With r2SCAN shifted to the HSE06 gap, we obtain for orthorhombic Nb$_{2}$S$_{2}$ICl (space group No. 44) a calculated onset above band gap of 0.00 eV, an onset of direct absorption at 10 per μm of 1.44 eV and an efficiency of an ideal solar cell 0.5 μm thick by direct absorption of 29.8 %.
With r²SCAN, we obtain for cubic Cu$_{6}$ZrWS$_{8}$ (space group No. 216) an electron density of states mass of 4.9 m_e, an effective density of conduction states at 300 K of 2.7e+20 per cm³, a distance to the next conduction band of 0.22 eV, a hole mass of 0.98 m_e, a hole density of states mass of 2.2 m_e and an effective density of valence states at 300 K of 8.2e+19 per cm³.
With r2SCAN with spin–orbit coupling, we obtain for ThRhSb (space group F-43m) a r2SCAN gap with the coupling of 0.90 eV.
Calculations on hexagonal Ba$_{2}$Ir$_{12}$Si$_{7}$ (space group No. 174) with r²SCAN yield an electrons per atom (filled shells, Ba 5p) of 5.9, a band centre from the Fermi level (filled shells, Ba 5p) of -12.37 eV, an electrons per atom (filled shells, Ir 5d) of 8.1, a band centre from the Fermi level (filled shells, Ir 5d) of -3.13 eV, an electrons per atom (filled shells, Si 3p) of 2.8 and a band centre from the Fermi level (filled shells, Si 3p) of -4.63 eV.
Calculations on triclinic BaMnGe$_{2}$Cl$_{8}$ (space group No. 2) with r2SCAN+U+rVV10 yield a hole mass (at 19° from [110]) of 5.2 m_e, a hole mass (at 4° from [1−10]) of 5.7 m_e and a hole mass (along c) of 20 m_e.
With r²SCAN, we obtain for Ni6AuZn5 (space group P2/m) a resistivity times mean free path along worst axis of 15.6 ×10⁻¹⁶ Ω m².
Calculations on C14H12N2O3S (space group P-1) with r2SCAN+rVV10 yield a mean Bader charge (C) of 0.16 e, a mean Bader charge (H) of 0.12 e, a mean Bader charge (O) of -1.32 e, a mean Bader charge (N) of -1.36 e and a mean Bader charge (S) of 3.11 e.
With r²SCAN, we obtain for In2P2O7 (space group P21/c) a density of 4.15 g/cm³.